Simulation summary

* LiVTiSe4 (Cm), (010) surface, 3.5 Å film: DFT-PBEsol (remark: doubtful: the gap is so narrow that the bands may be crossed or inverted) calculated band gap 0.08 eV
* MgSn3O4 (C2/m): DFT (LDA) calculated band gap 1.11 eV
* Fe2 Ni1 W1 (I-4m2, No. 119): HSEsol calculated band gap 0.00 eV
* Hf2Ti2Se7Te (Pm): DFT (LDA) calculated band gap 0.00 eV
* Ni1 Pt1 (P3m1, No. 156), (11-20) face, slab thickness = 5.3 Å: hybrid DFT (HSE06) calculated band gap 0.00 eV; vs experiment: bulk Pt0.5Ni0.5 (alloy, disordered fcc, Fm-3m): band gap 0 eV (a metal, no gap)
* Ag1 Co1 (P-3m1, No. 164), (10-10) face, slab thickness = 9.3 Å: hybrid DFT (HSE06) calculated band gap 0.00 eV
* Mg1 S1 Se2 Zn2 (I-4m2, No. 119), (100) face, slab thickness = 6.0 Å: HSE03 calculated band gap 2.97 eV
* Ge2 Ta2 Ti1 (P4/mbm, No. 127): HSEsol calculated band gap 0.00 eV
* KLiCu2Cl4 (I222), (001) surface, 8.0 Å film: mBEEF (remark: doubtful: the result may owe much to the strain of another method's geometry) calculated band gap 2.93 eV
* Ni1 Pt3 W1, thin (010)-oriented layer, ca. 14 Å thick, in the ordered crystal's own setting, outermost Pt sites occupied by Pd: hybrid DFT (HSE06) calculated band gap 0.00 eV
* Al4 Cu2 Fe1 (R-3m, No. 166), (0001) face, slab thickness = 13.2 Å: PBEsol+DMFT calculated band gap 0.00 eV
* Ca1 I1 N1 Sr1 (R-3m, No. 166), (11-20) face, slab thickness = 7.7 Å: hybrid DFT (HSE06) calculated band gap 1.97 eV
* As1 Ga1 In1 Sb1 (Cm, No. 8), (010) face, slab thickness = 10.8 Å: sX-LDA calculated band gap 0.98 eV
* Au1 Bi1 In1 (P63mc, No. 186), (10-10) face, slab thickness = 7.8 Å: HSE12s calculated band gap 0.00 eV
* Mo1 S6 Te4 W4 (Cm, No. 8), atomically thin sheet, 2 layers thick: r²SCAN+D3(BJ) calculated band gap 0.88 eV
* nickel molybdate (Cmcm, No. 63), (110) face, slab thickness = 9.4 Å: HISS calculated band gap 3.89 eV; vs experiment: bulk NiMoO4 (C2/m): optical gap 2.81 eV (powder, UV-Vis diffuse reflectance)